| compound | symmetry | system | functional | calculated band gap [eV] |
|---|---|---|---|---|
| HfTi2Te6 | P-31m, no. 162 | -3% (0001) biaxial strain, out-of-plane dimension fixed | r2SCAN+rVV10 | 0.00 |